DFT results

compound; symmetry; case; theory; result
BeHg₃TeS₃; R3m; ε_[11̄00] = -2.4%, uniaxial; hybrid DFT (HSE06); volume per atom 24 Å³/atom
MgYPt₂; P4/mmm; -; DFT-PBEsol; "C13 102.5 GPa; C33 186.8 GPa; C44 45.68 GPa; orientationally averaged unscreened plasma frequency 5.441 eV; unscreened plasma energy in the basal plane 6.018 eV; product of resistivity and electron mean free path, averaged over directions 15.20 10⁻¹⁶ Ω m²"